First-principles data

Calculations on an O atom (in O4Ru; bonded to Ru, and to C of the surface) of reacted RuO4 (turned into CH3O4Ru (with CH3 from the slab, on Si)) on amorphous SiO2 with 2.1 OSiMe3 and 2.1 OH per nm² (adsorbate coverage of 0.69 per nm²) with HSE06 ΔSCF on r2SCAN+rVV10 geometries (remark: its lab check passed, but had no case like this; one small patch, and a learned potential made the glass; the surface is metastable, as it has a lower form; other products may be lower) yield a core-level O 1s binding energy (from the vacuum level of the adsorbate-free surface, calibrated to one measured line) of 536.98 eV and a core-level O 1s binding-energy shift (relative to the substrate's own line) of -0.56 eV.